Pt2Pd3Cu (P4/mmm) by SevenNet-0 (machine-learned potential) -> average volume per atom 15 Å3/atom
ZrSSe (#156), at 3 GPa by DFT-LDA -> average volume per atom 21 Å3/atom